{"formula": "Mg2InBi2", "sg": "P21/m", "xc": "r²SCAN+rVV10", "resistivity times mean free path along worst axis [×10⁻¹⁶ Ω m²]": 33.2}